With r2SCAN meta-GGA, we obtain for migration of the B interstitial in IGZO [P2/m] (with its cations ordered, path: the lowest for long-range travel along one line, charge +3) (remark: a rival form or path lies close; not checked against measurements) a migration energy E$_m$ at ΔV/V$_0$ = -1.5% (hydrostatic) of 1.456 eV, a migration energy E$_m$ at ΔV/V$_0$ = +1.5% (hydrostatic) of 1.376 eV, a hopping barrier for (001) biaxial strain of -2% of 1.463 eV, a hopping barrier for (001) biaxial strain of +2% of 1.380 eV, a migration energy at -1% strain under uniaxial stress along [100] of 1.444 eV and a migration energy at +1% strain under uniaxial stress along [100] of 1.390 eV.